{"compound": "calcium–krypton neutral-atom pair in isolation", "system": "lowest electronic state found, relative to the separate atoms", "method": "scalar-relativistic MP2", "remark": "not checked against measurements; less sure, as one determinant describes the pair poorly", "E_int at R = 1.1 Å [eV]": 96.90}